Calculated properties

[DFT (r2SCAN)] N diffusion along the coincidence interface of Ru(0001) with O-terminated α-quartz SiO2(0001), matched at 13:4 surface cells, rotated by 13.9°, SiO2 strained by -0.9% and -0.9% (remark: this method missed its lab check; an idealized interface; some host atoms leave their sites in the lowest form): energy penalty for interstitial occupancy by N relative to its most stable state there = 0.00 eV